DFT results

compound & case & functional & remark & result \\
\hline
amorphous Si3N4 with 4.3×10¹⁴ cm⁻² NH2 and 4.3×10¹⁴ cm⁻² NH & reaction N-[C6H12BO2]* + HfCl4 → N-HfCl3* + [C6H12BO2]Cl at a full inhibitor layer of pinacolborane (bound by HBpin + H* → BC6H12O2* + H2; 1.7 per nm²), less one molecule per cell,, A = 1.16 nm² per cell & HSE06-D3(BJ)//r2SCAN+rVV10 & not checked against measurements; its edge-sharing tetrahedra may be unusually reactive; one patch of a glass that a learned potential made; the slab has a lower form & transition-state energy (relative to the separated reactants) 0.06 eV; activation barrier (from the adsorbed state) 2.37 eV; reaction energy (from the separated reactants to the adsorbed products) -0.74 eV; reaction energy (from the separated reactants to the separated products) 0.05 eV \\
hydroxylated rutile SnO2(110) (4.7 terminal and 4.7 bridging OH per nm²) & reaction O-H* + Ru(EtCp)2 → O-Ru(EtCp)* + EtCpH (Ru(EtCp)2 = bis(ethylcyclopentadienyl)ruthenium) at a full inhibitor layer of (dimethylamino)trimethylsilane (bound by SiMe3(NMe2) + H* → SiC3H9* + C2H7N; 2.3 per nm²), A = 1.29 nm² per cell & r2SCAN+rVV10 & not checked against measurements; from a constrained structure, not a true saddle; its electronic state is in doubt; sensitive to the slab's thickness & transition-state energy (relative to the separated reactants) 5.47 eV; activation barrier (from the adsorbed state) 5.98 eV; shift of the transition-state energy by the inhibitor (inhibited less uninhibited surface, each at its best site) 4.15 eV \\
clean W(110) surface & reaction [C6H5N]H* + HfCp(OMe)3 → [C6H5N]Hf(C5H5)(OMe)2* + MeOH (HfCp(OMe)3 = (cyclopentadienyl)trimethoxohafnium) at a full inhibitor layer of aniline (bound by aniline → C6H6N* + ½ H2; 2.7 per nm²), A = 1.48 nm² per cell & r2SCAN+rVV10 & not checked against measurements & transition-state energy (relative to the separated reactants) 0.02 eV; activation barrier (from the adsorbed state) 0.93 eV; reaction energy (from the separated reactants to the adsorbed products) -0.23 eV; reaction energy (from the separated reactants to the separated products) 0.32 eV \\
wurtzite CoO(0001) with 5.7 bridging OH per nm² (a model of cobalt's native oxide) & reaction O-H* + Ru(EtCp)2 → O-Ru(EtCp)* + EtCpH (Ru(EtCp)2 = bis(ethylcyclopentadienyl)ruthenium) at a full inhibitor layer of (dimethylamino)trimethylsilane (bound by SiMe3(NMe2) + H* → SiC3H9* + C2H7N; 2.8 per nm²), 1.40 nm² cell & r2SCAN+rVV10 & not checked against measurements; from a constrained structure, not a true saddle & transition-state energy (relative to the separated reactants) 5.06 eV; activation barrier (from the adsorbed state) 5.65 eV; shift of the transition-state energy by the inhibitor (inhibited less uninhibited surface, each at its best site) 4.22 eV \\
amorphous HfO2 surface bearing 6.7 OH groups per nm² & reaction O-H* + Hf(NO3)4 → O-Hf(NO3)3* + HNO3 at a full inhibitor layer of aniline (bound by aniline + OH* → C6H6N* + H2O; 4.2 per nm²), A = 1.19 nm² per cell & r2SCAN+rVV10 & not checked against measurements; a surface atom is drawn up, over an unknown barrier; from a constrained structure, not a true saddle; one patch of a glass that a learned potential made; the top may be a constrained point on the way into the layer & transition-state energy (relative to the separated reactants) 1.39 eV; shift of the transition-state energy by the inhibitor (inhibited less uninhibited surface, each at its best site) 2.96 eV \\
bare Mo(110) & reaction C4H10N* + H2 → BuNH2 + H* at a full inhibitor layer of butylamine (bound by BuNH2 → C4H10N* + ½ H2; 5.9 per nm²), 1.54 nm² cell & optB88-vdW//r2SCAN+rVV10 & r2SCAN+rVV10 missed its lab check on layers' densities and losses; a barrierless path may exist; a higher saddle may lie on the way & transition-state energy (relative to the separated reactants) 0.44 eV; largest barrier from a minimum on the path itself 1.58 eV \\
clean Ru(0001) surface & reaction Ru(EtCp)2 → C14H17Ru* + H* (by C-H scission; Ru(EtCp)2 = bis(ethylcyclopentadienyl)ruthenium) at a full inhibitor layer of phenylphosphonic acid (bound by PhPO3H2 → PC6H6O3* + ½ H2; 1.9 per nm²), A = 1.57 nm² per cell & rev-vdW-DF2//r2SCAN+rVV10 & not checked against measurements & transition-state energy (relative to the separated reactants) 1.09 eV; activation barrier (from the adsorbed state) 2.13 eV; shift of the transition-state energy by the inhibitor (inhibited less uninhibited surface, each at its best site) 2.93 eV; reaction energy (from the separated reactants to the adsorbed products) 0.80 eV \\
hydroxylated m-ZrO2(-111) with 4.5 bridging OH/nm² & reaction [C2H5O]* + MoCl5 → Cl* + [C2H5O]MoCl4 at a full inhibitor layer of ethanol (bound by EtOH + OH* → C2H5O* + H2O; 4.5 per nm²), A = 1.33 nm² per cell & r2SCAN+rVV10 & not checked against measurements; from a constrained structure, not a true saddle; the top may be a constrained point on the way into the layer & transition-state energy (relative to the separated reactants) -0.57 eV \\
clean Cu(111) surface & reaction Ru(tmm)(CO)3 → Ru(tmm)(CO)2* + CO* (Ru(tmm)(CO)3 = tricarbonyl(trimethylenemethane)ruthenium) at a full inhibitor layer of isopropanol (bound by iPrOH → C3H7O* + ½ H2; 3.4 per nm²), less one molecule per cell,, A = 1.48 nm² per cell & rev-vdW-DF2//r2SCAN+rVV10 & not checked against measurements; the inhibitors move aside, over an unknown barrier; the top may be a constrained point on the way into the layer & transition-state energy (relative to the separated reactants) 0.39 eV; shift of the transition-state energy by the inhibitor (inhibited less uninhibited surface, each at its best site) 0.44 eV \\
amorphous SiO2 surface bearing 4.1 OH groups per nm² & reaction O-H* + MoO2Cl2 → O-MoO2Cl* + HCl at a full inhibitor layer of phenylphosphonic acid (bound by PhPO3H2 + OH* → PC6H6O3* + H2O; 3.4 per nm²), A = 1.45 nm² per cell & ωB97M-V//r2SCAN+rVV10 & not checked against measurements; a higher saddle may lie on the way; a surface atom is drawn up, over an unknown barrier; an unconfirmed saddle; one patch of a glass that a learned potential made; the slab has a lower form & transition-state energy (relative to the separated reactants) 1.08 eV; activation barrier (from the adsorbed state) 2.34 eV \\
bare TiN(100) & reaction Mo(cht)(CO)3 → Mo(cht)(CO)2* + CO* (Mo(cht)(CO)3 = tricarbonyl(cycloheptatriene)molybdenum) at a full inhibitor layer of acetylacetone (enol) (bound by Hacac → C5H7O2* + ½ H2; 3.4 per nm²), 1.78 nm² cell & rev-vdW-DF2//r2SCAN+rVV10 & not checked against measurements; from a constrained structure, not a true saddle & transition-state energy (relative to the separated reactants) 4.07 eV; shift of the transition-state energy by the inhibitor (inhibited less uninhibited surface, each at its best site) 4.66 eV \\
amorphous TiO2 surface bearing 4.1 OH groups per nm² & reaction O-H* + Mo(C6H6)2 → O-Mo(C6H6)(C6H6·H)*, A = 1.46 nm² per cell & HSE06-D3(BJ)//r2SCAN+rVV10 & r2SCAN+rVV10 missed its lab check on barriers; a lower path may exist; a structure isn't fully relaxed; one patch of a glass that a learned potential made; the path was followed in a higher electronic state & transition-state energy (relative to the separated reactants) 0.19 eV \\
pristine C54-TiSi2(001) & reaction Ru(PhEt)(Et-chd) → C16H21Ru* + H* (by C-H scission, with further changes of bonds; Ru(PhEt)(Et-chd) = (1-ethyl-1,4-cyclohexadiene)(ethylbenzene)ruthenium), A = 1.57 nm² per cell & rev-vdW-DF2//r2SCAN+rVV10 & r2SCAN+rVV10 missed its lab check on barriers; a lower path may exist; crowded by its periodic images; other bonds change too; the slab has a lower form & transition-state energy (relative to the separated reactants) -2.54 eV \\
hydroxylated w-ZnO(0001) with 5.6 bridging OH nm⁻² & reaction Hf(NMe2)4 → Hf(NMe2)3* + NMe2* (Hf(NMe2)4 = tetrakis(dimethylamido)hafnium) at a full inhibitor layer of (dimethylamino)trimethylsilane (bound by SiMe3(NMe2) + H* → SiC3H9* + C2H7N; 2.8 per nm²), A = 1.44 nm² per cell & r2SCAN+rVV10 & not checked against measurements; an unconfirmed saddle; the polar slab has an unscreened field & transition-state energy (relative to the separated reactants) 1.75 eV; activation barrier (from the adsorbed state) 2.31 eV; shift of the transition-state energy by the inhibitor (inhibited less uninhibited surface, each at its best site) 4.77 eV \\
non-crystalline RuO2 skin on Ru(0001) carrying 3.8 OH groups per nm² (native oxide of ruthenium, modelled) & reaction [C5H7O2]* + Ru(tmm)(CO)3 → [C5H7O2]Ru(tmm)(CO)2* + CO (Ru(tmm)(CO)3 = tricarbonyl(trimethylenemethane)ruthenium) at a full inhibitor layer of acetylacetone (enol) (bound by Hacac + OH* → C5H7O2* + H2O; 2.5 per nm²), A = 1.57 nm² per cell & r2SCAN+rVV10 & not checked against measurements; one patch of a glass that a learned potential made & transition-state energy (relative to the separated reactants) 0.63 eV; activation barrier (from the adsorbed state) 1.61 eV; reaction energy (from the separated reactants to the adsorbed products) 0.21 eV; reaction energy (from the separated reactants to the separated products) 0.57 eV \\
amorphous WO3, OH coverage 4.1 nm⁻² (native WOx model) & reaction C5H13O3Si* + H2 → C5H14O3Si + H* at a full inhibitor layer of trimethoxy(propyl)silane (bound by Si(nPr)(OMe)3 + H* → SiC5H13O2* + CH4O; 2.0 per nm²), A = 1.46 nm² per cell & HSE06-D3(BJ)//r2SCAN+rVV10 & r2SCAN+rVV10 missed its lab check on layers' densities and losses; one patch of a glass that a learned potential made; the reference surface relaxed to a lower form & transition-state energy (relative to the separated reactants) 2.00 eV; reaction energy (from the separated reactants to the adsorbed products) 1.27 eV; reaction energy (from the separated reactants to the separated products) 2.20 eV; desorption energy of the gaseous product 0.93 eV \\